interstitial C near the interface of SiO2 on the polar faces of 4H-SiC (0.9 Å into the amorphous SiO2 from interface 1, the Si face, (0001), of 4H-SiC against SiO2, bonded to 1 C + 1 O + 1 Si at charge +2, bonded to 1 C + 2 Si at charge -2) was studied in HSE06 hybrid DFT (remark: one site in one model; this method missed its lab check), where its isotropic part of the C-13 hyperfine tensor on the atom with the most spin, charge state +1 equals 252.9 MHz.